First-principles data

Sc4Rh8Zn2InGe [C2/m]; PET-OMat-S (machine-learned potential); B0 152 GPa
HfSn₄S₂Se₈ [P3m1]; PET-OMat-S+D3(BJ) (machine-learned potential); B0 33 GPa
CaIr₂O₆ [P3̄1m]; MACE-MPA-0 (machine-learned potential); B0 90 GPa
Ag₃AuIn₈ [P422]; SG4; B0 71 GPa
ordered Al₀.₇₅In₀.₂₅S [Pm]; GGA-PBEsol; B0 27 GPa
BaSr₃Pd [Cmc2₁]; GGA-PBEsol; B0 15 GPa
Li₂SrAsH [Cmcm]; GGA-PBEsol; B0 40 GPa
FrPbBi [Imm2]; PET-MAD-S 1.6 (machine-learned potential) (remark: doubtful: it relaxed to a cell whose proportions differ from the given one's by over 8%); B0 12 GPa
Zr2Al2Si2C5 [R-3m]; GGA-PBEsol; B0 199 GPa
Fe₂Ru₃CoAl₆ [Amm2]; PET-OMat-S (machine-learned potential); B0 181 GPa
CaPb₂SnS₄ [P2/m]; r2SCAN meta-GGA; B0 59 GPa
NaAlSnPbO6 [R3]; GGA-PBEsol; B0 130 GPa
LaYBi [P4/nmm]; SevenNet-l3i5 (machine-learned potential); B0 52 GPa
Cu₃Pt₂Ag₄ [Fmm2]; MACE-MPA-0 (machine-learned potential); B0 115 GPa
RuCu₃Ni₅ [Imm2]; MACE-MPA-0 (machine-learned potential); B0 171 GPa
HfTiZnN [Cmcm]; r2SCAN meta-GGA; B0 169 GPa
Ti₂Nb₂C₃N [R3̄m]; GGA-PBEsol; B0 299 GPa
LaRhGa₄SiGe [P4mm]; HISS; B0 103 GPa
ordered InAs₀.₈Sb₀.₂ [Imm2]; PET-OMAD-S (machine-learned potential); B0 50 GPa
Zr₂AgAl [I4/mmm]; GGA-PBEsol; B0 111 GPa
Sc₄FeCoSi₂Ge₂ [Cm]; SevenNet-0 (machine-learned potential); B0 106 GPa
PdAu₂Zn₆ [C2/m]; PET-MAD-S 1.6 (machine-learned potential); B0 99 GPa
Ti₅CuNi₂ [I4/mmm]; EAM (force field); B0 116 GPa
Ba2NiO4 [I4/mmm]; GGA-PBEsol; B0 103 GPa